A C atom (in a molecule with no bond to the surface; bonded to 2 H, C and Si) of intact adsorbed Si(nPr)(OMe)3 on amorphous SiO2 with 4.1 OH groups/nm² (coverage 0.69 × 10¹⁴ cm⁻²) was studied in PBEsol ΔSCF on r²SCAN+rVV10 geometries (remark: its lab check passed, but had no case like this; one small patch, and a learned potential made the glass; the surface is metastable, as it has a lower form), where its C 1s core-level binding energy (CLBE, from the surface's pre-adsorption vacuum level, aligned to one measured peak) equals 289.57 eV.